Simulation summary

| crystal | space group | method | result |
|---|---|---|---|
| RbAg2ReBr8 | P-1 | r²SCAN+rVV10 | Rb 4p electron count per atom (filled states) 6.0; Rb 4p-band center vs. E_F (occupied states) -10.01 eV; Ag 4d electron count per atom (filled states) 9.8; Ag 4d-band center vs. E_F (occupied states) -2.81 eV; Re 5d electron count per atom (filled states) 5.2; Re 5d-band center vs. E_F (occupied states) -3.03 eV |
| orthorhombic Al6Mn6Ti | Imm2 | r2SCAN meta-GGA | elastic stiffness constant C44 79.3 GPa; elastic stiffness constant C55 67.2 GPa; elastic stiffness constant C66 68.6 GPa |
| monoclinic Sc6BS5 | C2/m | r2SCAN meta-GGA | optical absorption per unit volume of a small spherical particle in water between 400 and 700 nm 21 μm²/μm³; optical absorption per unit volume of a small spherical particle in water between 700 and 1350 nm 18 μm²/μm³ |
| Ca5MgPd6 | Immm | r2SCAN meta-GGA | width of the energy range where the principal components of Re ε differ in sign 0.00 eV; average interband ε₂ between 800 and 2500 nm 38 |
| CoPt3 | Pmm2 | r2SCAN meta-GGA | density of electronic states at ε_F 1.06 per eV per atom |
| cubic AlCuPtHf | F-43m | r2SCAN meta-GGA | Al 3p electron count per atom (filled states) 2.6; Al 3p-band center vs. E_F (occupied states) -3.65 eV |
| tetragonal NbNa2F6 | P42/mnm | r2SCAN meta-GGA | average niobium spin moment with its induced spin polarisation included 1 μ_B |
| tetragonal BiIn8Ca2 | P4/mmm | r2SCAN meta-GGA | real part of the dielectric constant at a wavelength of 633 nm -21; imaginary part of the dielectric function at 633 nm 19 |
| monoclinic Al2PtPd8 | C2/m | r2SCAN meta-GGA | plasma energy 3.20 eV; Fermi-surface rms average of v_F 2.67 ×10⁵ m/s; ρ·λ 16.2 ×10⁻¹⁶ Ω m²; minimum plasma frequency 2.87 eV; maximum plasma frequency 3.52 eV; product of bulk resistivity and mean free path (ρ_0λ) along the optimal axis 13.5 ×10⁻¹⁶ Ω m² |
| orthorhombic Sc4YSb5 | Immm | r²SCAN+rVV10 | CIELAB lightness 72; a* 1; CIELAB b* (+ yellow, − blue) 0.00; C* (CIELAB color) 1 |
| orthorhombic RuMn3Ta4 | Pmmm | r2SCAN meta-GGA | density of electronic states at ε_F 0.26 per eV per atom |
| tetragonal MnMo4Ta5 | P4/mmm | r2SCAN meta-GGA | optical absorption per unit volume of a small spherical particle in water between 400 and 700 nm 12 μm²/μm³; optical absorption per unit volume of a small spherical particle in water between 700 and 1350 nm 4.6 μm²/μm³ |